Calculated properties

According to r²SCAN, Ce2SbO2 (I4/mmm) has an absolute local spin moment on Ce including SOC of 0.67 μ_B and a net spin moment with SOC of 1.39 μB per formula unit. According to HSE, SrAcScO4 (#107) has a computed E_gap of 4.90 eV.